Calculated properties

Task: estimate the HISS result for interstitial H in amorphous In-Zn oxide (In:Zn = 1:1) (162-atom sample no. 4, Fermi level at the conduction band minimum, against ½H2) (remark: a learned potential made the glass; the activation energy is too high, to judge by measurements; the highest saddle's energy is only estimated; corrected for the glass's own relaxation).
Answer: E_form,min + E_mig (long-range), charge +1 0.34 eV

Q: What does r2SCAN meta-GGA give for O-vacancy defect in a-In-Ga-Zn-O of metal composition In:Ga:Zn = 2:3:1 (atomic) (mean across samples, EF at CBM, reservoir ½O2) (remark: a learned potential made the glass; not checked against measurements)?
A: The E_form,min + E_mig (long-range), charge +2 is 3.47 eV.

Q: What does HSE06 (relaxed in HSE06) give for oxygen vacancy in amorphous InGaZnO4 (sample #5 (168 atoms), Fermi level at the CBM, relative to ½O2) (remark: a learned potential made the glass; not checked against measurements; corrected for the glass's own relaxation)?
A: The E_form,min + E_mig (long-range), charge +2 is 3.65 eV.

Task: estimate the HSE06 hybrid DFT result for vacant O site in amorphous In–Ga oxide (In:Ga = 2:1) (sample #3 (180 atoms), Fermi level at the CBM, relative to ½O2) (remark: a learned potential made the glass; not checked against measurements).
Answer: E_form,min + E_mig (long-range), charge +2 2.44 eV

Task: estimate the HSE06 hybrid DFT result for H interstitial in an amorphous Ga-Zn mixed oxide (Ga:Zn = 1:1 by moles of metal) (sample #2 (162 atoms), Fermi level at the CBM, relative to ½H2) (remark: a learned potential made the glass; the activation energy is too high, to judge by measurements).
Answer: E_form,min + E_mig (long-range), charge +1 0.91 eV

Q: What does r2SCAN meta-GGA give for H interstitial in 1:3:2 (In:Ga:Zn) amorphous In-Ga-Zn oxide (sample #8 (168 atoms), Fermi level at the CBM, relative to ½H2) (remark: a learned potential made the glass; the activation energy is too high, to judge by measurements)?
A: The E_form,min + E_mig (long-range), charge +1 is 0.32 eV.

Q: What does HISS give for interstitial H in amorphous In2O3 (180-atom sample no. 6, Fermi level at the conduction band minimum, against ½H2) (remark: a learned potential made the glass; the activation energy is too high, to judge by measurements; the highest saddle's energy is only estimated)?
A: The E_form,min + E_mig (long-range), charge +1 is 0.16 eV.

Task: estimate the HISS result for O-vacancy defect in a-In-Ga-Zn-O of metal composition In:Ga:Zn = 1:1:4 (atomic) (sample #5 (156 atoms), Fermi level at the CBM, relative to ½O2) (remark: a learned potential made the glass; not checked against measurements; the highest saddle's energy is only estimated; corrected for the glass's own relaxation).
Answer: E_form,min + E_mig (long-range), charge +2 4.67 eV

Task: estimate the HSE06 (relaxed in HSE06) result for O-vacancy defect in a-In-Ga-Zn-O of metal composition In:Ga:Zn = 1:3:6 (atomic) (sample #8 (154 atoms), Fermi level at the CBM, relative to ½O2) (remark: a learned potential made the glass; not checked against measurements).
Answer: E_form,min + E_mig (long-range), charge +2 3.69 eV